Calculated properties

When a Ga dangling bond (backed by two As and one O) with Ge in place of the Ga near the interface of Al2O3 on cation-terminated In0.5Ga0.5As(001) (depth 0.3 Å in In₀.₅Ga₀.₅As from interface 2, between its lower cation-terminated (001) face and Al₂O₃) is calculated with TASK (remark: one site in one model; one charge is only metastable; the defect moves or rebonds away from this site; the same calculation in HSE06 missed its lab check), the transition level above valence band of In0.5Ga0.5As (+2/+1) is -0.19 eV, the transition level above valence band of In0.5Ga0.5As (+1/0) is -0.08 eV and the transition level above valence band of In0.5Ga0.5As (0/-2) is 1.27 eV.